Crystal  Space group  Case  Method  Remark  Result
stannite Cu2HgGeS4  I-42m  arsenic at the mercury position (As_Hg), 1 of 4 replaced  r2SCAN  -  substitution energy E_sub 1.9 eV
LaYCu2O2Te2  P4mm  neutral missing oxygen atom (v_O), simulation box of 32 atoms  PBE0  -  calculated maximum bandgap in the neighbourhood of the Fermi energy 1.690 eV; calculated highest occupied to lowest unoccupied eigenvalue gap 1.690 eV
AgCu3  P4/mmm  (110) surface, 7.6 Å film  HSE03  doubtful: it includes the strain energy of another functional's geometry  surface energy γ 1.1 J/m^2
SrLaIr2Ga2  P-3m1  (11-20) surface, 6.4 Å film  vdW-DF-cx  -  density of states N(E) averaged over approximately E_F ± 0.2 eV 0.611 states/eV per atom
cinnabar-type HgSe  -  magnesium at the mercury position (Mg_Hg), 1 of 12 replaced  r²SCAN+rVV10  -  length of lattice vector a 4.238 angstrom; unit-cell parameter c 9.816 angstrom; mean dopant-site bond length (CN = 2) 2.576 angstrom; relative change in mean atomic volume -1.194 %
tungsten boride W2B  I4/mcm  nickel at the tungsten position (Ni_W), 1 of 16 replaced  PBEsol  -  substitution energy E_sub 0.5 eV
Ta-Mo-Cr compound Ta4MoCr  P4/mmm  (110) slab, 6.7 Å thick film  HSE03  -  density of states N(E) averaged over approximately E_F ± 0.2 eV 0.886 states/eV per atom
Co-Au-Sn compound CoAuSn4  -  slab cut parallel to the (10-10) plane, approx. thickness: 8 Å, orientation: {211} (parent cubic basis), substitution: Bi for outermost Sn  PBEsol  -  mean nearest-neighbour distance 2.619 angstrom; distance between the outermost atomic planes 6.910 angstrom; shortest interatomic distance between a substituted site and the remainder of the film 2.715 angstrom
4Hb-TaS2  P63/mmc  sheet, 2 layers  HSE06+D3(BJ)  -  calculated band gap 0.0 eV
Fe-Ga-Sn compound Fe10Ga5Sn  Immm  -  PBEsol  -  net spin moment 1.2 Bohr magnetons per atom
Ti-Nb-Ru compound Ti2Nb3Ru5  -  slab cut parallel to the (100) plane, approx. thickness: 13 Å, orientation: {211} (parent cubic basis), substitution: Ni for outermost Ru  HSE06  -  calculated band gap 0.0 eV
Mn-Fe-Ni compound MnFe2Ni3  P4/nmm  (100) slab, 10.4 Å thick film  PBEsol  -  mean nearest-neighbour distance 2.448 angstrom; film thickness t from the outermost nuclear positions 9.197 angstrom; shortest interatomic distance 2.415 angstrom
titanium molybdenum nitride TiMoN  I41md  (110) slab, 4.4 Å thick film  LDA  -  calculated band gap 0.0 eV
Ca2CuF8  C2/m  (100) surface, 4.4 Å film  r2SCAN  -  largest single-site spin moment (m_max) 0.590 Bohr magnetons
Ta2Nb2As5P3  Cm  neutral missing phosphorus atom (v_P) (next to 3 As, 3 Nb and 2 Ta), 36-atom supercell, elemental reference states  r2SCAN  -  energy of formation 2.7 eV
Ti5Nb3CN7  Cm  -  HISS  -  density of states N(E) averaged over approximately E_F ± 0.4 eV 0.289 states/eV per atom
Ga4BAs4Sb  R3m  (11-20) surface, 3.9 Å film  HISS  -  calculated direct band gap 2.442 eV
Mn-Co-Fe-Ni compound MnCoFe3Ni3  I4mm  -  HSE03  -  net spin moment 2.1 Bohr magnetons per atom
Sc5AsSe5  C2/m  (100) slab, 17.1 Å thick film  MACE-MPA-0 (machine-learned potential)  -  surface energy γ 1.1 J/m^2
Rb2PdH4  P42/mnm  -  r2SCAN  -  formation energy per atom -0.3 eV per atom
scandium aluminum nitride ScAl5N6  P-4m2  neutral hydrogen interstitial (H_i), simulation box of 48 atoms  HSE06  -  calculated maximum bandgap in the neighbourhood of the Fermi energy 3.258 eV; calculated highest occupied to lowest unoccupied eigenvalue gap 0.000 eV
Ta-W compound Ta2W  -  slab cut parallel to the (110) plane, approx. thickness: 9 Å, orientation: {611} (parent cubic basis), substitution: Mn for outermost W  WC  -  net spin moment 0.3 Bohr magnetons per atom
ZnInGeAs3  Cm  (010) slab, 8.2 Å thick film  LDA  doubtful: it includes the strain energy of another functional's geometry  surface energy γ 0.7 J/m^2
Ba6PdAg5  Cmmm  (010) surface, 16.7 Å film  r²SCAN+D3(BJ)-ATM  -  surface energy γ 0.6 J/m^2